Calculations on gaseous SiF3(OSiMe3)⁻ (doublet, anion of: trifluoro(trimethylsiloxy)silane) with ωB97X-D3(BJ) (remark: the ion is at best metastable) yield a largest F-Si-O angle (at the central atom) of 105 degrees. Calculations on gaseous SiF3(OCH2CF3)⁻ (doublet, anion of: trifluoro(2,2,2-trifluoroethoxy)silane) with ωB97X-D3(BJ) (remark: the ion is at best metastable) yield a maximum bond angle θ(F-Si-O) of 105 degrees. With ωB97X-D3(BJ), we obtain for gaseous SiF3(O2CH) (name: trifluoro(formato)silane) a maximum bond angle θ(F-Si-O) of 156 degrees and an O–Si–O valence angle of 51 degrees.